Calculated properties

crystal	system	theory	result
clean Si(001)-2×1	reaction GaCl3(g) → GaCl2* + Cl* (dissociative adsorption; the two halves go to the two atoms of one dimer) at whichever two nearby dimer atoms give the lowest path (bare Si and bare Si), 2.36 nm² cell	r2SCAN+rVV10	zero-point correction to the reaction energy (from the separated reactants to the product) 0.04 eV
otherwise H-terminated Si(110)	reaction Si2H5* → SiH* + SiH4(g) (elimination from an adsorbed fragment; the group's SiH3 leaves with one of its own H atoms) at two bonded surface atoms (Ge-Si2H5 and Ge-H), 1.25 nm² cell	r2SCAN+rVV10	zero-point correction to the reaction energy (to the separated products) -0.07 eV